Simulation summary

the reaction IrCl(CO)3* → IrCl(CO)2* + CO* on Si-terminated IrSi(011) (axes b < a < c) precovered with 7.6 CH3 per nm² (lateral cell area: 1.57 nm²) was studied in RPBE//rev-vdW-DF2 (remark: the layer rearranges into a higher form than its reference, and a lower one may exist; it binds differently on the clean surface), where its energy of the transition state less that on the clean surface, both relative to the gas equals 4.54 eV.

YPt2Si2 in I4/mmm was studied in PBEsol (remark: not checked against measurements; the lattice has imaginary phonons at 295 K in one or more functionals), where its ballistic conductance per area (across the (001) plane) equals 0.739 ×10¹⁵ S/m², its ballistic conductance per area (across the (100) plane) equals 0.629 ×10¹⁵ S/m², its ballistic conductance per area (across the (110) plane) equals 0.612 ×10¹⁵ S/m², its ballistic conductance per area (across the (101) plane) equals 0.666 ×10¹⁵ S/m², its ballistic conductance per area (across the (111) plane) equals 0.631 ×10¹⁵ S/m² and its ballistic conductance per area (mean over all planes) equals 0.679 ×10¹⁵ S/m².

Within rev-vdW-DF2, an ordered monolayer of the phosphonic acid C12H27O3P (R-PO(OH)2 → RPO3H* + ½ H2, R = dodecyl) on bare Ti(0001) (3.85 molecules per nm², 2 per cell) (remark: this kind of calculation missed its lab check; r2SCAN+rVV10's magnetism here may be an artefact; such changes were mostly too negative; a packing that reacted further is lower, so the layer may not last; without spin, though the layer may be magnetic) is found to have a change in work function on coating of -2.06 eV.

The band of the antisymmetric deformation of CH3 bonded to N (the lower in wavenumber of 2 such; 2 modes per cell) at the reacting site before the step SiMe3* → SiMe2* + Me* (earlier: SiMe3(NMe2) dissociates at its bond to NMe2) on uncovered (111) face of iridium (A_cell = 1.0 nm²) was studied in r2SCAN+rVV10 (remark: not checked against measurements), where its infrared intensity (per cell, field normal to the surface) equals 0.5 km/mol.